Simulation summary

Task: estimate the r²SCAN+rVV10 result for Ni(NH3)2C2O4 (C2/c).
Answer: density ρ 2.04 g cm⁻³, decomposition energy ΔEd (compound minus competing phases) 36 meV atom⁻¹ and cohesive energy per atom 4.51 eV atom⁻¹

Q: What does HSE06 give for ordered AgGaSe1.5S0.5 (C2)?
A: The calculated energy band gap is 1.7 eV.

Task: estimate the r2SCAN result for CdAg2SiO4 (I-4).
Answer: cell volume per atom 13 Å³ per atom

Task: estimate the diffusion Monte Carlo on cohesion (with LDA's fixed nodes) result for forsterite (Mg2SiO4) (Pnma).
Answer: diffusion Monte Carlo cohesive energy 5.852 eV atom⁻¹